First-principles data

Task: estimate the r²SCAN+rVV10 result for amorphous Zn0.74Mg0.15Ge0.11O1.11 (remark: a learned potential made the glass).
Answer: mean Born effective charge (BEC) on germanium atoms 3.19 e, mean Born effective charge (BEC) on magnesium atoms 2.03 e, mean Born effective charge (BEC) on oxygen atoms -1.96 e and mean Born effective charge (BEC) on zinc atoms 2.06 e